With r2SCAN ΔSCF, we obtain for P on Ge's site next to Sb on Si's site in zinc-blende SiGe (space group F-43m) (an ordered alloy, charge 0, atom: Sb with 3 Ge at 2.61 to 2.62 Å and 1 P at 3.24 Å, part of the defect) (remark: such values missed their lab check, which had only other elements; one k-point can split like atoms by about 0.3 eV) a Sb 3d XPS chemical shift vs. Sb on the Si site (q = +1) of -1.04 eV, an initial-state term of ΔEB(Sb 3d) (reference: Sb on the Si site, defect charge +1) of -1.06 eV and a final-state contribution to the Sb 3d core-level shift relative to Sb on the Si site in charge state +1 of 0.02 eV.